## Pb₇S₃Se₃Te [Cm], substitutional Sn impurity at the Pb site (site 2 of 7), 1 in every 21 substituted
DFT-r2SCAN results
a-axis lattice constant: 7.511 angstrom
cell length b: 4.338 angstrom
lattice constant c: 24.91 angstrom
⟨d⟩ from the doped site to its 6 NNs: 2.992 angstrom
atomic volume change ΔΩ/Ω0: -0.352 %

## Sr₂ZnPAs [P2₁/m]
DFT-HSE06 results
a-axis lattice constant: 7.521 angstrom
cell length b: 4.228 angstrom
lattice constant c: 9.239 angstrom
density: 4.098 g cm⁻³
mean nearest-neighbor separation: 2.598 angstrom
∠(a, c) of the conventional cell: 107.1 °

## K₄Ta₃NbO₁₂ [R3̄m], substitutional Sr impurity at the K site (site 1 of 2), 1 in every 8 substituted
DFT-r2SCAN results
a-axis lattice constant: 5.653 angstrom
lattice constant c: 27.70 angstrom
⟨d⟩ from the doped site to its 12 NNs: 2.797 angstrom
atomic volume change ΔΩ/Ω0: 0.453 %

## Hg3ZrSe2Br6 [P21/c], Al substituting for Hg (site 1 of 2), 8.33% Al
DFT-r2SCAN results
a-axis lattice constant: 7.174 angstrom
cell length b: 7.769 angstrom
lattice constant c: 13.55 angstrom
atomic volume change ΔΩ/Ω0: 0.979 %

## pyrite-type PbO₂ [Pa3̄]
DFT-r2SCAN results
a-axis lattice constant: 5.378 angstrom
density: 10.22 g cm⁻³
mean nearest-neighbor separation: 2.196 angstrom
mean bond length at the O site for 3-fold coordination: 2.196 angstrom
lab value: PbO2 (β, P42/mnm): density 9.375 g/cm³ (single crystal)

## wolframite-type ScNbO₄, substitutional Y impurity at the Sc site, 1 in every 4 substituted
DFT-r2SCAN results
a-axis lattice constant: 4.895 angstrom
cell length b: 5.681 angstrom
lattice constant c: 5.137 angstrom
⟨d⟩ from the doped site to its 6 NNs: 2.249 angstrom
atomic volume change ΔΩ/Ω0: 2.221 %

## Ga₅AlNP₅ [Pm]
DFT-r2SCAN results
a-axis lattice constant: 5.261 angstrom
cell length b: 3.752 angstrom
lattice constant c: 11.32 angstrom

## Rb5H3Cl2 [C2/m]
DFT-HSE06 results
a-axis lattice constant: 15.52 angstrom
cell length b: 4.424 angstrom
lattice constant c: 11.19 angstrom
density: 2.655 g cm⁻³
mean nearest-neighbor separation: 2.968 angstrom
∠(a, c) of the conventional cell: 125.3 °

## MoNi8 [I4/mmm]
DFT-PBEsol results
a-axis lattice constant: 7.435 angstrom
lattice constant c: 3.524 angstrom
density: 9.640 g cm⁻³
mean nearest-neighbor separation: 2.472 angstrom
shortest interatomic distance: 2.467 angstrom

## Ca₂LaN₂ [R3̄m]
r2SCAN+D3(BJ) results
a-axis lattice constant: 3.658 angstrom
lattice constant c: 28.30 angstrom

## rock-salt ScSe [Fm3̄m], substitutional Cl impurity at the Se site, 1 in every 16 substituted
DFT-r2SCAN results
a-axis lattice constant: 5.464 angstrom
⟨d⟩ from the doped site to its 6 NNs: 2.905 angstrom
atomic volume change ΔΩ/Ω0: 0.153 %

## AlP₃, (10-11) film, thickness ≈ 10 Å
DFT-PBEsol results
a-axis lattice constant: 7.091 angstrom
cell length b: 7.323 angstrom
mean nearest-neighbor separation: 2.274 angstrom
separation of the outermost nuclei along the surface normal: 7.528 angstrom

## Cd4S3Te [P-4m2], As substituting for S (site 2 of 2), 1 in 12
DFT-r2SCAN results
a-axis lattice constant: 4.265 angstrom
lattice constant c: 12.22 angstrom
⟨d⟩ from the doped site to its 4 NNs: 2.576 angstrom
atomic volume change ΔΩ/Ω0: 0.648 %

## ThSiSe [I4/mmm], substitutional In impurity at the Si site, 1 in every 10 substituted
DFT-r2SCAN results
a-axis lattice constant: 4.030 angstrom
lattice constant c: 17.75 angstrom
⟨d⟩ from the doped site to its 8 NNs: 3.079 angstrom
atomic volume change ΔΩ/Ω0: 1.346 %

## BeGaAlSe₄ [I4̄], substitutional Pb impurity at the Al site, 1 in every 8 substituted
DFT-r2SCAN results
a-axis lattice constant: 5.474 angstrom
lattice constant c: 10.72 angstrom
⟨d⟩ from the doped site to its 4 NNs: 2.751 angstrom
atomic volume change ΔΩ/Ω0: 1.941 %

## AgAl [Fd3̄m]
DFT-r2SCAN results
a-axis lattice constant: 8.077 angstrom